| compound | space group | case | method | remark | result |
|---|---|---|---|---|---|
| gaseous NiOI | - | name: iodooxonickel | ωB97M-V//ωB97X-D3(BJ) | spin-contaminated | proportion of I 5p character in the vertically ionised molecular orbital 96 %; r_rms (ionized orbital, vertical ionization) 1.5 Å |
| LuCd2 | P6/mmm | r2SCAN structure | r2SCAN + Boltzmann transport with a constant mean free path | this method missed its lab check; the lattice has imaginary phonons at 295 K in one or more functionals; the mean Hall coefficient's sign depends on the scattering that is assumed; the bands' parts of the mean Hall coefficient nearly cancel, so unequal scattering could change even its sign | weak-field ordinary Hall coefficient at 295 K with the magnetic field along the a axis -1.51 ×10⁻¹⁰ m³/C; ordinary Hall coefficient R_0 in the low-field limit (T = 295 K, H ∥ c, negative for electrons) 2.66 ×10⁻¹⁰ m³/C; orientationally averaged weak-field ordinary Hall coefficient at 295 K -0.120 ×10⁻¹⁰ m³/C |
| Sc-doped wurtzite GaN with Sc on 16.7% of cation sites, filling adjacent (0001) planes one after another | - | σ = 0, Ga40Sc8N48 supercell | DFT (LDA) | not checked against measurements | k_t² 2.2 % |
| vacancy-compensated Nd-doped HfO2 (monoclinic, P21/c) with 12.5% Nd on cation sites and 3.12% vacancies on O sites | - | no applied stress, one SQS realization with cell contents Hf28Nd4O62 | DFT (LDA) | not checked against measurements; the polar phase is strongly distorted | energy relative to the polar orthorhombic Pca2_1 phase -8.2 meV per formula unit |
| process S(O)2(OH)(OOH) + GeH2(GeH3)2 → H2SO4 + GeH2(GeH3)(OGeH3) in the aqueous phase | - | un-ionized molecules at 1 M in pure water, without explicit solvation | ωB97M-V/C-PCM//B3LYP-D4 | checked against only a few measurements | reaction free energy at 25 °C -356.2 kJ mol⁻¹ |
| Si–Tc pair (neutral atoms, isolated) | - | lowest electronic state found, classical scattering, repulsive part of the potential, Si projectile on a stationary Tc target, lab-frame energy | scalar-relativistic r2SCAN | not checked against measurements | cross-section for nuclear stopping at an energy of 129 eV 164 eV Å²; cross-section for nuclear stopping at an energy of 386 eV 300 eV Å²; cross-section for nuclear stopping at an energy of 1287 eV 494 eV Å²; cross-section for nuclear stopping at an energy of 3861 eV 711 eV Å² |
| non-crystalline SiO2 with 4.1 surface OH groups per square nanometer | - | full inhibitor layer of imidazole (bound by imidazole → imidazole*), 1.45 nm² supercell, coverage of 4.8 molecules/nm² | r2SCAN+rVV10 | this method missed its lab check on layers' densities and losses; one patch of a glass that a learned potential made; the slab has a lower form; this layer may not form | mean energy of reaction per molecule -0.99 eV; ΔE for re-adding the most weakly bound molecule to the layer -0.83 eV |
| gas-phase reaction Mg(NCO)2⁻ → Mg(NCO) + NCO⁻ | - | - | ωB97M-V//ωB97X-D3(BJ) | not checked against measurements | fragmentation energy at 0 K 2.43 eV |
| β-gallium sesquioxide | C2/m | chromium-for-gallium substitution, charge 0, spin 3/2, on the Ga site with 6 O at a mean 2.00 Å, about Cs symmetry, nucleus: Ga with 4 O at 1.83 to 1.87 Å, 3.34 Å from the atom with the most spin, mean of 2 alike | PBEsol on HSE06 geometries | - | nuclear quadrupole coupling constant (NQCC) of gallium-69 15.3 MHz; ∫(ρ↑ − ρ↓) dV over the atom's Voronoi cell 0.004 electrons |
| gaseous CuCl(NH2) | - | name: amidochlorocopper | ωB97M-V//ωB97X-D3(BJ) | not checked against measurements; the double hybrid and the other functionals disagree | adiabatic ionization potential with rearrangement of the cation 9.04 eV; electron affinity at the fixed neutral geometry 2.58 eV; AEA 2.70 eV; anion VDE 3.09 eV |
| polar Pca2₁ ZrO2 containing Y on 6.25% of cation sites together with compensating O-site vacancies on 1.56% of O sites | - | (111)-oriented film at -2% biaxial strain, single Zr30Y2O63 special quasirandom structure | r2SCAN+rVV10 | - | average Bader charge per Y atom 2.23 e; average Bader charge per Zr atom 2.68 e; average Bader charge per O atom -1.35 e |
| amorphous oxide of In and Ga in the atomic ratio 1:1 | - | In atom (bonded to 6 O; 3.71 Å from the defect) at an O vacancy holding two H (charge +2; as one H on metal and a hydroxyl; the missing O was bonded to 2 In and 1 Ga; nearest metals Ga at 1.9 Å, In at 2.3 Å, In at 2.3 Å, Ga at 3.6 Å and In at 3.7 Å) | LAK on r2SCAN geometries | such values missed their lab check, which had only other elements; a learned potential made the glass | ¹¹⁵In NQCC (C_Q) -140 MHz |
| InGaZnO4 (indium gallium zinc oxide) | P2/m | nitrogen-for-oxygen substitution adjacent to a silicon-for-gallium substitution, Ga/Zn row ordering, q = +2, point group C1 | DFT (r2SCAN) | - | average distance between the defect Si atom and 2 neighboring O atoms 1.655 Å; nitrogen–oxygen bond distance in the defect center 1.595 Å; total spin magnetic moment 0 μB |
| the reaction Ru(EtCp)2(g) + SiCl4(g) + H2(g) → RuSi(s) + 2 cyclo[C(CHCH3)CHCHCHCH](g) + 4 HCl(g) | - | - | CCSD(T) with measured sublimation enthalpies and rev-vdW-DF2's formation energy of the solid | - | reaction enthalpy at 298 K 4.43 eV |
| amorphous mixed oxide of indium, gallium and zinc in the atomic proportions 3:1:2 | - | O atom (bonded to 1 In, 1 Ga and 1 Zn; 3.69 Å from the defect) at an O vacancy (charge 0; the missing O was bonded to 3 In; nearest metals In at 1.3 Å, In at 1.9 Å, In at 2.6 Å, In at 3.6 Å and Zn at 3.8 Å) | DFT (r2SCAN) | such values missed their lab check; a learned potential made the glass | nuclear quadrupole coupling constant C_Q of ¹⁷O -4.49 MHz; quadrupolar asymmetry parameter η_Q 0.53 |
| the gas-phase protolysis Pt(MeCp)(CH3)3 + HI → Pt(CH3)3I + MeCpH | - | MeCpH: 1-methylcyclopentadiene | ωB97X-D3(BJ) | - | entropy of reaction at 298 K and 1 bar 43.4 J/(mol K); ZPE correction to ΔH_rxn 10.4 kJ mol⁻¹ |
| wurtzite-structure GaN with 8.33% of its cation sites occupied by B | - | (0001) film, 0% epitaxial strain, one Ga44B4N48 SQS supercell, single-domain state | DFT (LDA) | not checked against measurements | piezoelectric stress coefficient e33 0.69 C/m2; piezoelectric stress coefficient e31 -0.43 C/m2; piezoelectric stress coefficient e15 -0.29 C/m2; e31,f piezoelectric coefficient of a substrate-clamped film -0.60 C/m2 |
| gas-phase oxidative addition Ir(MeCp) + NH3 → IrH(MeCp)(NH2) | - | - | PBE0-D3(BJ)//ωB97X-D3(BJ) | the same calculation in ωB97M-V missed its lab check on activation energies; strong spin-orbit coupling is left out | ΔH‡(298 K) relative to separated reactants on the singlet surface -81.4 kJ mol⁻¹ |
| MoF6 adsorbate on Mo5Si3(110), Si-terminated | - | - | rev-vdW-DF2 | this method missed its lab check on binding energies | harmonic Gibbs free energy of adsorption at 10 Pa and 200 °C -0.39 eV; harmonic Gibbs free energy of adsorption at 10 Pa and 300 °C -0.17 eV; harmonic Gibbs free energy of adsorption at 10 Pa and 400 °C 0.06 eV |
| silylation channel of the gas-phase IrCl(CO)3 + SiH4 reaction leading to Ir(SiH3)(CO)3 + HCl | - | - | r2SCAN-D4//ωB97X-D3(BJ) | not checked against measurements | enthalpy of the singlet transition state for step 2 of 2 relative to the separated reactants at 298 K 47.9 kJ mol⁻¹ |
| gas-phase reaction HfI4 + Si(NH2)3 → HfI3 + SiI(NH2)3 | - | second reactant: a molecular model of a K centre, which is a threefold Si with an unpaired electron; surface modeled: silicon nitride | PW6B95-D3(BJ)//ωB97X-D3(BJ) | not checked against measurements; the pair has a much lower bound form, so the molecule may stay on the site instead; strong spin-orbit coupling is left out | ΔH_rxn at 298 K 13.8 kJ mol⁻¹ |
| monoclinic hafnium(IV) oxide | P21/c | lanthanum-for-hafnium substitution adjacent to the oxygen vacancy, charge -2, spin 1/2, on the O site with 3 Hf at a mean 2.08 Å, about C1 symmetry, nucleus: Hf with 7 O at 2.10 to 2.24 Å, 3.27 Å from the atom with the most spin | PBEsol on HSE06 geometries | - | ∫(ρ↑ − ρ↓) dV over the atom's Voronoi cell 0.104 electrons |
| Li-Mg-In compound Li2MgIn | Fm-3m | - | DFT (r2SCAN) | not checked against measurements | Li-s fraction of the projected DOS at the Fermi energy 4 %; Li-p fraction of the projected DOS at the Fermi energy 8 %; Mg-s fraction of the projected DOS at the Fermi energy 8 %; Mg-p fraction of the projected DOS at the Fermi energy 6 %; In-s fraction of the projected DOS at the Fermi energy 4 %; In-p fraction of the projected DOS at the Fermi energy 70 % |
| Sb–Xe pair (neutral atoms, isolated) | - | putative electronic ground state | scalar-relativistic r2SCAN | - | E(HOMO) at a distance of 3.75 Å -5.53 eV; E(HOMO) at a distance of 4 Å -5.67 eV |